Computed values

CuTa₄Te₄Se₄ in F4̄3m; r2SCAN meta-GGA; Cu–Te nearest-neighbor distance 2.51 Å; Ta–Se nearest-neighbor distance 2.55 Å
VWRh₂ in P4/mmm; r2SCAN meta-GGA; reflectivity (450 nm) 61 %; reflectivity (550 nm) 67 %; reflectivity (633 nm) 64 %; reflectivity (650 nm) 63 %